DFT results

With ωB97M-V//ωB97X-D3(BJ), we obtain for the gas-phase dissociative electron attachment e⁻ + W(CO)3(NH3) → W(CO)3⁻ + NH3 (remark: not checked against measurements) a 0 K thermochemical threshold energy of -0.08 eV.
With CCSD(T)//ωB97X-D3(BJ), we obtain for the gas-phase dissociative electron attachment e⁻ + V(O)Me2 → VMe2 + O⁻ (remark: not checked against measurements; some of this molecule's thresholds have a large triples correction) a 0 K thermochemical threshold energy of 5.48 eV.